Computed values

r2SCAN meta-GGA gives Mg4NiCu (P6222) a formation energy of -0.11 eV/atom. r2SCAN meta-GGA gives chalcopyrite CuAlSe2 (I-42d) a formation energy of -0.76 eV/atom. r2SCAN meta-GGA gives BaGa2Ge2O8 (C2/c) a formation energy of -2.20 eV/atom. r2SCAN meta-GGA predicts that Co4Ni12Si31 (R3m) (no spin) has a formation energy of -0.38 eV/atom. r2SCAN0 gives orthorhombic ZnHg7Rb16F32 (Pmmm) a formation energy of -2.48 eV/atom. r2SCANh gives tetragonal Ta8Cu23LiSe32 (P-42m) a formation energy of -0.68 eV/atom. HSE06 hybrid DFT predicts that Si5O(PO4)6 (R-3) has a formation energy of -2.52 eV/atom. r2SCAN meta-GGA gives orthorhombic In8Co2Tc (Cmmm) a formation energy of 0.02 eV/atom. r2SCAN+rVV10 predicts that orthorhombic SnSc3O (Cmcm) has a formation energy of -1.69 eV/atom. DFT (PBEsol) predicts that triclinic VBiSrO5 (P-1) has a formation energy of -2.38 eV/atom. r2SCAN+U predicts that orthorhombic Fe3BO6 (Pnma) has a formation energy of -1.95 eV/atom. r2SCAN meta-GGA gives hexagonal Co11Lu3B4 (P6/mmm) a formation energy of -0.31 eV/atom. r2SCAN meta-GGA gives Cu3AsSe4 (Pmn21) a formation energy of -0.19 eV/atom. As measured, Cu3AsSe4 (I-42m) has a formation enthalpy of -157.2 kJ/mol (298 K, EMF). r2SCAN+rVV10 predicts that MgGa2Al (Pnma) has a formation energy of -0.06 eV/atom. r2SCAN meta-GGA predicts that tetragonal NbTaCu6S8 (P-4m2) has a formation energy of -0.72 eV/atom. HSE06 hybrid DFT gives rhombohedral tellurium trioxide (R-3c) (no spin) a formation energy of -0.78 eV/atom. In the lab, TeO3 (R-3c) shows a formation enthalpy of -348 kJ/mol (298 K). r2SCAN meta-GGA predicts that tetragonal RuErAsO (P4/nmm) has a formation energy of -2.09 eV/atom. r2SCAN meta-GGA gives cubic AlPt7 (Fm-3m) a formation energy of -0.35 eV/atom. r2SCAN meta-GGA gives Zr3TaC4 (Pm-3m) a formation energy of -0.93 eV/atom. r2SCAN+rVV10 gives tetragonal CdAg2SiSe4 (I-42m) a formation energy of -0.41 eV/atom. r2SCAN meta-GGA predicts that orthorhombic Co3Mn (Pmmn) has a formation energy of 0.07 eV/atom. HSE06 hybrid DFT predicts that Mn2Ti3O8 (C2/m) has a formation energy of -2.83 eV/atom. r2SCAN meta-GGA predicts that rhombohedral Co13Fe4Nd2 (R3m) has a formation energy of -0.04 eV/atom. r2SCAN+rVV10 predicts that trigonal In3La2Ca (P-3m1) has a formation energy of -0.62 eV/atom.